First-principles data

We ran GGA-PBEsol on intermetallic IrNi2Au(1 1 0) surface (Pmmm, orthorhombic) (d_slab = 6.5 Å) and found that its density of states within about 0.2 eV of the Fermi level is 1.610 states/eV per atom, its spin polarisation near the Fermi level is -23.87 % and its largest spin moment on one atom is 0.706 μB.